DFT results

the reaction Ni(CH2CHCH2)2* → Ni(CH2CHCH2)(CH2CCH2)* + H* on Ni-terminated δ-Ni2Si(100) (axes b < a < c) precovered with 6.7 CH3 per nm² (1.05 nm² cell) was studied in harmonic transition-state theory on RPBE//rev-vdW-DF2 (remark: the layer rearranges into a higher form than its reference, and a lower one may exist; may be too fast, as any rise to the separated fragments isn't counted; the reactant is unbound in this method, so this means little), where its log10 of the forward rate coefficient in s⁻¹ at 200 °C equals -6.6, its log10 of the forward rate coefficient in s⁻¹ at 300 °C equals -3.3 and its log10 of the forward rate coefficient in s⁻¹ at 400 °C equals -1.0.